Within TASK, an O vacancy near the interface of an amorphous Al$_2$O$_3$ layer on a MoS$_2$ monolayer (3.8 Å into the amorphous Al2O3 from interface 2, at a site bonded to 3 Al) (remark: one site in one model; one charge is only metastable; not converged with the cell's size; the same calculation in HSE06 missed its lab check) is found to have a transition level above valence band of monolayer MoS2 (+1/0) of 2.40 eV.